Computed values

1. RbHo2Cu3S5 [Cmcm]: r2SCAN maximum polar LO phonon wavenumber 349 cm-1
2. CaV2O(PO4)2 [Pnma]: r²SCAN+U and HSE06 maximum polar LO phonon wavenumber 1261 cm-1